Calculated properties

AM05 gives Sn3N4 (P31c) (remark: doubtful) a hole conductivity effective mass (directional harmonic mean) of 1.484 m_0. GLLB-SC predicts that AlGaN₂ (Pmn2₁) has a hole conductivity effective mass (directional harmonic mean) of 0.615 m_0.